Relaxed structures from a DFT study of the aqueous cleavage of the In-As bond of In(OH)2(H2O)-AsH2 (a cluster model of InAs) by water; no further explicit waters, hydrolysis

They can include metastable forms and fragments. Learned potentials proposed many of the starting structures.

The reactants' complex (1 As, 8 H, 1 In and 4 O atoms, singlet), relaxed in B3LYP-D4 in a continuum of water:
14
pbc="F F F"
O 0.569 -0.588 1.707
In 0.34 0.93 0.264
O -1.334 1.808 1.125
O -0.905 -0.439 -1.116
As 2.269 2.047 -1.051
O -1.051 -2.416 0.672
H 1.485 -0.904 1.721
H -1.522 2.653 0.689
H -1.072 -1.269 -0.581
H -0.406 -0.721 -1.9
H 2.625 0.718 -1.716
H 1.318 2.436 -2.181
H -1.876 -2.446 1.179
H -0.439 -1.809 1.187

The products' complex (1 As, 8 H, 1 In and 4 O atoms, singlet), relaxed in B3LYP-D4 in a continuum of water:
14
pbc="F F F"
O -1.941 0.103 -1.117
In -1.212 -0.691 0.625
O -2.725 -0.964 1.973
O 0.294 -2.08 0.64
As 1.867 0.816 -1.257
O -0.084 1.064 1.509
H -1.19 0.327 -1.689
H -2.412 -1.524 2.7
H 0.988 -1.782 0.031
H 0.622 1.304 0.868
H 0.979 0.7 -2.489
H 3.021 1.46 -2.012
H -0.629 1.864 1.616
H 2.421 -0.596 -1.398

An intermediate (1 As, 8 H, 1 In and 4 O atoms, singlet), relaxed in B3LYP-D4 in a continuum of water:
14
pbc="F F F"
O -0.614 1.304 -1.302
In 0.468 0.282 0.159
O 2.236 1.246 0.621
O -0.742 0.342 1.852
As 0.855 -2.216 -0.649
O -2.664 1.848 0.511
H -0.815 0.71 -2.041
H 2.878 1.104 -0.092
H -0.245 0.717 2.595
H -2.09 1.759 -0.286
H 1.72 -2.364 -1.864
H 1.516 -3.123 0.344
H -0.381 -2.976 -1.026
H -2.122 1.366 1.178

An intermediate (1 As, 8 H, 1 In and 4 O atoms, singlet), relaxed in B3LYP-D4 in a continuum of water:
14
pbc="F F F"
O -1.785 -1.318 0.013
In -0.301 0.096 0.355
O -0.55 2.022 -0.39
O 0.995 -0.168 1.959
As 1.466 -0.785 -1.631
O -1.788 0.773 2.081
H -1.542 -1.846 -0.762
H -0.017 2.114 -1.194
H 1.856 -0.451 1.618
H -2.647 1.077 1.745
H 2.722 -1.494 -1.192
H 2.07 0.24 -2.556
H -1.445 1.517 2.604
H 0.965 -1.776 -2.649
